Compound; Space group; System; Functional; Enthalpy of formation [eV per atom]; lab value
CsScHf3Te2S6; No. 164; -; r²SCAN+rVV10; -1.72; -
Li7Hf14N18; P-31m; -; r2SCAN; -1.67; -
Ca4YSbTe4; I4/m; -; r²SCAN+rVV10; -1.78; -
AlMo6S8; No. 1; -; PBEsol; -0.79; -
RuCd2H6; No. 148; -; r²SCANh; -0.06; -
SrPb2Bi2; No. 63; -; r²SCAN+rVV10; -0.41; -
NiZnAs; No. 62; -; r2SCAN; -0.18; -
Zr3As; Cmcm; -; r2SCAN; -0.81; -
Ti5PtZn2; No. 115; -; r2SCAN; -0.36; -
NaGaTe2; P1; no spin; r2SCAN; -0.66; -
InGaSn2; No. 122; -; r²SCAN+rVV10; 0.12; -
Ti4GeSi7; No. 24; -; r2SCAN; -0.50; -
La16Au24Al7Pb; No. 42; -; r2SCAN; -0.86; -
TiCuSi; No. 189; -; r2SCAN; -0.55; -
LiCuO2; No. 15; -; r²SCAN+U; -1.23; -
La2MgTe3Se; Pnma; -; r2SCAN; -1.69; -
Cd2InGaGe2N6; No. 33; -; r2SCAN; -0.19; -
LiSr2CuAs2; No. 59; -; r²SCAN+rVV10; -1.07; -
PbB2O4 (lead metaborate); No. 56; -; r2SCAN; -2.24; PbB2O4 (phase not stated): formation enthalpy -1556 kJ/mol (298 K)
VW8In; No. 139; -; r2SCAN; 0.01; -
La5Sn3Se; P63/mcm; -; r²SCAN+rVV10; -1.25; -
Na3AsO3S; No. 161; -; r²SCAN+rVV10; -1.67; -
CaCo2Si2; No. 139; -; r2SCAN; -0.55; -
CdSiAs2 (cadmium silicon arsenide); No. 33; -; r2SCAN; -0.20; CdSiAs2 (I-42d): formation enthalpy -74.5 kJ/mol, or -0.193 eV/atom
Ag2GeTe3; No. 9; -; r²SCAN+rVV10; -0.06; -
La2HgTiO6; No. 14; -; r2SCAN; -2.96; -
Sr4Bi2Se; I-42d; -; r²SCAN+rVV10; -1.45; -
PdHf31O64; No. 35; -; r2SCAN; -3.64; -
Ti2W2B4C3; R-3m; -; r2SCAN; -0.53; -
AgGePH3I2Br; No. 9; -; HSE06; -0.29; -
Ca3InTe4; P4/nmm; -; r2SCAN; -1.52; -
SrLaAlTiO6; No. 82; -; r2SCAN; -3.53; -